(100)-oriented Mg4Pt3Au surface [P4/mmm], Pt2Au (out of Pt3Au) termination above 4 Mg by r²SCAN => work function 4.49 eV
MgCuAs [P4/nmm], Al incorporated on the Mg sublattice, growth conditions giving the lowest defect formation energy by r2SCAN with HSE06 band edges (remark: further charges may be stable) => formation energy with Fermi level at valence band top (charge +1) 1.27 eV, formation energy with Fermi level at valence band top (charge 0) 1.49 eV